Calculated properties

Within DD-RSH-CAM, Au substituting for Nb (Au$_{Nb}$) in ζ-diniobium pentoxide is found to have a minimum Au–O interatomic distance in charge state +4 of 1.88 angstrom, an Au dopant offset from the lattice site at q = +4 of 0.40 angstrom, a minimum Au–O interatomic distance in charge state +3 of 1.93 angstrom, an Au dopant offset from the lattice site at q = +3 of 0.34 angstrom, a minimum Au–O interatomic distance in charge state +2 of 1.94 angstrom and an Au dopant offset from the lattice site at q = +2 of 0.28 angstrom. Within DFT-HSE06, Au substituting for Zr (Au$_{Zr}$) in ordered PbZr$_{0.5}$Ti$_{0.5}$O$_3$ (space group R3m) (remark: this charge state isn't settled) is found to have a minimum Au–O interatomic distance in charge state +4 of 1.94 angstrom, an Au dopant offset from the lattice site at q = +4 of 0.30 angstrom, a minimum Au–O interatomic distance in charge state +3 of 1.96 angstrom, an Au dopant offset from the lattice site at q = +3 of 0.27 angstrom, a minimum Au–O interatomic distance in charge state +1 of 1.95 angstrom and an Au dopant offset from the lattice site at q = +1 of 0.30 angstrom.